[r2SCAN+rVV10] NaSr₃Th₂Cu₅Si₅ [R3m] (remark: the magnetic order is undecided): max. atomic moment = 0.04 μ_B, saturation magnetic polarisation Js = 0.02 T, magnitude of the spin polarisation of the Fermi-level density of states = 13 %
[r2SCAN meta-GGA] ZrFe₄P₂ [P4₂/mnm]: max. atomic moment = 2.47 μ_B, saturation magnetic polarisation Js = 1.22 T, magnitude of the spin polarisation of the Fermi-level density of states = 45 %, energy gain of the FM state over the most stable alternative spin configuration = 37 meV per magnetic atom
[r2SCAN meta-GGA] LiNb₄O₈ [P1̄] (remark: the magnetic order is undecided): max. atomic moment = 0.15 μ_B, saturation magnetic polarisation Js = 0.07 T, magnitude of the spin polarisation of the Fermi-level density of states = 34 %
[r2SCAN meta-GGA] MnFe₃Ga [P2₁/m]: max. atomic moment = 3.38 μ_B, saturation magnetic polarisation Js = 2.05 T, magnitude of the spin polarisation of the Fermi-level density of states = 28 %, energy gain of the FM state over the most stable alternative spin configuration = 71 meV per magnetic atom
[r2SCAN meta-GGA] MnCo2Sn3 [Cmmm]: max. atomic moment = 3.32 μ_B, saturation magnetic polarisation Js = 0.00 T, magnitude of the spin polarisation of the Fermi-level density of states = 0.00 %, energy gain of the FM state over the most stable alternative spin configuration = -10 meV per magnetic atom
[r2SCAN+U] K2FeSi3O9 [P-1] (remark: the magnetic order is undecided): max. atomic moment = 3.52 μ_B, saturation magnetic polarisation Js = 0.24 T, energy gain of the FM state over the most stable alternative spin configuration = 0.0 meV per magnetic atom
[r2SCAN meta-GGA] NiZr2Te4 [C2/m] (remark: the magnetic order is undecided): max. atomic moment = 0.45 μ_B, saturation magnetic polarisation Js = 0.02 T, magnitude of the spin polarisation of the Fermi-level density of states = 29 %, energy gain of the FM state over the most stable alternative spin configuration = -4 meV per magnetic atom
[r2SCAN meta-GGA] CrO(PO₄) [Pnma]: max. atomic moment = 0.78 μ_B, saturation magnetic polarisation Js = 0.00 T, energy gain of the FM state over the most stable alternative spin configuration = -7 meV per magnetic atom